Within MACE-MPA-0 (machine-learned potential), Ti2Ta2Co4Al5Ni3 (space group No. 8) (remark: doubtful: the cell and its end members may not have kept one structure) is found to have a formation energy referenced to the Pmm2 phases of TiTaCo2Al4 and TiTaCo2Ni4 of 64.20 meV/atom.